DFT results

When a surface Ru atom (bonded to 6 Al and 4 Ru, and to 2 Cl of the adsorbate; 0.2 Å above the adsorbate-free surface's top heavy atom) beside reacted SiCl4 (split into Cl2Si (on Ru) and 2 × Cl (on Al and Ru)) on bare RuAl(110) (coverage 1.00 per nm²) is calculated with RPBE ΔSCF on r2SCAN+rVV10 geometries (remark: its lab check passed, but had no case like this; other products may be lower), the core-level Ru 3d5/2 binding-energy shift (relative to the substrate's own line) is 0.18 eV.

We ran PBEsol ΔSCF on r2SCAN+rVV10 geometries on a Ru atom (bonded to 4 O, and to Ir of the surface) of intact adsorbed RuO4 on pristine iridium (111) substrate (coverage 0.98 per nm²) (remark: not checked against measurements; at best metastable, as a reacted form is lower; less sure for a transition metal in a compound) and found that its core-level Ru 3d5/2 binding-energy shift (relative to Ru bonded to 4 O in gaseous RuO4, after adding the adsorbate-free surface's work function) is -7.13 eV.